At the r2SCAN meta-GGA level, ZnO (000-1) covered by SrSi shows an interface energy of -3.19 J/m². According to r2SCAN meta-GGA, ZrB2 on O-terminated diamond(001) has an interface energy of -3.05 J/m².